First-principles data

tetragonal (P4mm) BaTiO₃(001) sandwiched between short-circuited Pt(001) electrodes (17 cation planes thick, ending in TiO2, fcc Pt strained to fit the film, abrupt single-domain model, with Sn in place of all the outermost cations at its top interface, polarized toward the top interface, reached by spontaneous reversal from the opposite polarity) was studied in TASK on r2SCAN+rVV10 geometries (remark: not checked against measurements; carriers spilled into the film in r2SCAN+rVV10, so barriers and fields reflect a pinned band edge, not the interface in the reference capacitor), where its shift of the top interface's electron barrier from the stoichiometric interface's (with the stoichiometric capacitor polarized the opposite way) equals 1.43 eV. a shorted capacitor of polar (Pca21) Hf0.5Zr0.5O2 (001) between N-ended TiN(111) electrodes (8 cation planes thick, ordered alloy, rock-salt TiN strained to fit the film, abrupt single-domain model, polarization counted from cubic fluorite, with 1 O added for each outermost cation at its top interface, polarized toward the top interface) was studied in PBEsol on r2SCAN+rVV10 geometries (remark: not checked against measurements; an electrode reconstructed; an electrode reconstructed in the reference capacitor), where its top-interface n-type SBH change from its stoichiometric value equals -1.85 eV.